Calculated properties

ωB97M-V without VV10//ωB97X-D3(BJ) gives gaseous Sb(SMe)3 (name: tris(methanethiolato)antimony) (remark: not checked against measurements) an orientationally averaged static electronic polarizability of 22.0 Å3.